Calculated properties

- the aqueous equilibrium [Sn(OH)6]²⁻ + C2H5NO2 ⇌ [Sn(C2H4NO2)(OH)5]²⁻ + H2O, ligand, in any protonation state: glycinate: DLPNO-CCSD(T)/CBS//B3LYP-D4 plus ωB97M-V/SMD solvation with no outer waters (remark: not checked against measurements, and ωB97M-V/SMD's mean absolute error on binding constants is 9.3 log units) log10 of the equilibrium constant at 25 °C 3.8